Simulation summary

crystal & space group & theory & density [g/cm^3] & energy above the lowest-energy combination of other phases [meV/atom] & cohesive energy [eV atom⁻¹] & density of states at the Fermi energy [per eV per atom] \\
\hline
B6 Rh8 Sr3 & Fmmm, No. 69 & r2SCAN & 8.05 & -2 & 5.69 & 0.27 \\